DFT results

r²SCAN + T-matrix and Boltzmann transport run on beta-gallium oxide (space group C2/m, No. 12), P replacing O, P off-center from the threefold O site adjoining two tetrahedrally coordinated Ga, charge state +1, at 1×10²⁰ defects cm⁻³, excluding scattering by free carriers (remark: this method missed its lab check on dopants that give free carriers; the defect's scattering is probably a little low) finished: average inverse relaxation time for phonon-defect scattering at 1.5 THz (force-constant change ΔK only) = 2.1 ns⁻¹, average inverse relaxation time for phonon-defect scattering at 2 THz (force-constant change ΔK only) = 12 ns⁻¹, average inverse relaxation time for phonon-defect scattering at 3 THz (force-constant change ΔK only) = 100 ns⁻¹, average inverse relaxation time for phonon-defect scattering at 4 THz (force-constant change ΔK only) = 110 ns⁻¹, average inverse relaxation time for phonon-defect scattering at 6 THz (force-constant change ΔK only) = 100 ns⁻¹
PBEsol (partly with r²SCAN force constants) + T-matrix and Boltzmann transport run on ZnInGaO4 (indium gallium zinc oxide) (space group R3m, No. 160), N replacing O, ordered structure, O site coordinated by 3 Ga and 1 Zn, neutral charge state, 1 unpaired electron, defect concentration 1×10²⁰ cm⁻³ (remark: the same calculation in r2SCAN missed its lab check; leaves out scattering by the defect's spin or reorientation; the real, disordered material conducts heat much less well) finished: average inverse relaxation time for phonon-defect scattering at 0.5 THz (force-constant change ΔK only) = 0.0025 ns⁻¹, average inverse relaxation time for phonon-defect scattering at 1 THz (force-constant change ΔK only) = 0.051 ns⁻¹, average inverse relaxation time for phonon-defect scattering at 1.5 THz (force-constant change ΔK only) = 0.35 ns⁻¹, average inverse relaxation time for phonon-defect scattering at 2 THz (force-constant change ΔK only) = 2.9 ns⁻¹, average inverse relaxation time for phonon-defect scattering at 3 THz (force-constant change ΔK only) = 12 ns⁻¹, average inverse relaxation time for phonon-defect scattering at 4 THz (force-constant change ΔK only) = 8.6 ns⁻¹
PBEsol (partly with r²SCAN force constants) + T-matrix and Boltzmann transport run on zinc-blende gallium antimonide, B replacing Sb, net charge -2 per defect, number density 1 x 10^20/cm^3, scattering by free charge carriers excluded (remark: the same calculation in r2SCAN missed its lab check on dopants that give free carriers; the defect's scattering is probably a little low; the host's gap nearly or wholly closes in this functional) finished: average inverse relaxation time for phonon-defect scattering at 0.5 THz (force-constant change ΔK only) = 0.023 ns⁻¹, average inverse relaxation time for phonon-defect scattering at 1 THz (force-constant change ΔK only) = 0.73 ns⁻¹, average inverse relaxation time for phonon-defect scattering at 1.5 THz (force-constant change ΔK only) = 26 ns⁻¹, average inverse relaxation time for phonon-defect scattering at 2 THz (force-constant change ΔK only) = 50 ns⁻¹, average inverse relaxation time for phonon-defect scattering at 3 THz (force-constant change ΔK only) = 4.8 ns⁻¹
r²SCAN + T-matrix and Boltzmann transport run on 4H-silicon carbide, Ir replacing Si, 4H phase, 1×10²⁰ cm⁻³ defects on Si h sites, charge state +1, without free-carrier scattering (remark: this method missed its lab check on dopants that give free carriers; the defect's scattering is probably a little low) finished: average inverse relaxation time for phonon-defect scattering at 2 THz (force-constant change ΔK only) = 0.049 ns⁻¹, average inverse relaxation time for phonon-defect scattering at 3 THz (force-constant change ΔK only) = 0.27 ns⁻¹, average inverse relaxation time for phonon-defect scattering at 4 THz (force-constant change ΔK only) = 0.97 ns⁻¹, average inverse relaxation time for phonon-defect scattering at 6 THz (force-constant change ΔK only) = 10 ns⁻¹, average inverse relaxation time for phonon-defect scattering at 8 THz (force-constant change ΔK only) = 110 ns⁻¹, average inverse relaxation time for phonon-defect scattering at 12 THz (force-constant change ΔK only) = 54 ns⁻¹
HSE06 (partly with r²SCAN force constants) + T-matrix and Boltzmann transport run on diamond cubic silicon (space group Fd-3m, No. 227), substitutional N, q = 0, 1 unpaired e⁻, off-site N, n_def = 1 × 10²⁰ cm⁻³ (remark: the same calculation in r2SCAN missed its lab check; leaves out scattering by the defect's spin or reorientation; from a small supercell, whose images affect the defect strongly) finished: average inverse relaxation time for phonon-defect scattering at 1 THz (force-constant change ΔK only) = 0.12 ns⁻¹, average inverse relaxation time for phonon-defect scattering at 1.5 THz (force-constant change ΔK only) = 0.71 ns⁻¹, average inverse relaxation time for phonon-defect scattering at 2 THz (force-constant change ΔK only) = 2.8 ns⁻¹, average inverse relaxation time for phonon-defect scattering at 3 THz (force-constant change ΔK only) = 36 ns⁻¹, average inverse relaxation time for phonon-defect scattering at 4 THz (force-constant change ΔK only) = 95 ns⁻¹, average inverse relaxation time for phonon-defect scattering at 6 THz (force-constant change ΔK only) = 130 ns⁻¹
HSE06 (partly with r²SCAN force constants) + T-matrix and Boltzmann transport run on cubic BAs (space group F-43m), interstitial C, charge +1, 1 unpaired electron, no free-carrier scattering, 1e20 defects/cm³ (remark: the same calculation in r2SCAN missed its lab check on dopants that give free carriers; leaves out scattering by the defect's spin or reorientation; from a small supercell, whose images affect the defect strongly) finished: average inverse relaxation time for phonon-defect scattering at 1.5 THz (force-constant change ΔK only) = 0.72 ns⁻¹, average inverse relaxation time for phonon-defect scattering at 2 THz (force-constant change ΔK only) = 2.9 ns⁻¹, average inverse relaxation time for phonon-defect scattering at 3 THz (force-constant change ΔK only) = 33 ns⁻¹, average inverse relaxation time for phonon-defect scattering at 4 THz (force-constant change ΔK only) = 93 ns⁻¹, average inverse relaxation time for phonon-defect scattering at 6 THz (force-constant change ΔK only) = 45 ns⁻¹, average inverse relaxation time for phonon-defect scattering at 8 THz (force-constant change ΔK only) = 32 ns⁻¹
PBEsol (partly with r²SCAN force constants) + T-matrix and Boltzmann transport run on rutile tin dioxide (space group P42/mnm, No. 136), Zr replacing Sn, neutral charge state, defect density 1×10²⁰ cm⁻³ (remark: the same calculation in r2SCAN missed its lab check) finished: average inverse relaxation time for phonon-defect scattering at 1.5 THz (force-constant change ΔK only) = 0.35 ns⁻¹, average inverse relaxation time for phonon-defect scattering at 2 THz (force-constant change ΔK only) = 13 ns⁻¹, average inverse relaxation time for phonon-defect scattering at 3 THz (force-constant change ΔK only) = 27 ns⁻¹, average inverse relaxation time for phonon-defect scattering at 4 THz (force-constant change ΔK only) = 16 ns⁻¹, average inverse relaxation time for phonon-defect scattering at 6 THz (force-constant change ΔK only) = 11 ns⁻¹, average inverse relaxation time for phonon-defect scattering at 8 THz (force-constant change ΔK only) = 20 ns⁻¹
HSE06 (partly with r²SCAN force constants) + T-matrix and Boltzmann transport run on diamond-cubic germanium, substitutional Sb, net charge +1 per defect, number density 1 x 10^20/cm^3, scattering by free charge carriers excluded (remark: the same calculation in r2SCAN missed its lab check on dopants that give free carriers) finished: average inverse relaxation time for phonon-defect scattering at 0.5 THz (force-constant change ΔK only) = 0.00093 ns⁻¹, average inverse relaxation time for phonon-defect scattering at 1 THz (force-constant change ΔK only) = 0.019 ns⁻¹, average inverse relaxation time for phonon-defect scattering at 1.5 THz (force-constant change ΔK only) = 0.18 ns⁻¹, average inverse relaxation time for phonon-defect scattering at 2 THz (force-constant change ΔK only) = 2.6 ns⁻¹, average inverse relaxation time for phonon-defect scattering at 3 THz (force-constant change ΔK only) = 4.4 ns⁻¹, average inverse relaxation time for phonon-defect scattering at 4 THz (force-constant change ΔK only) = 1.4 ns⁻¹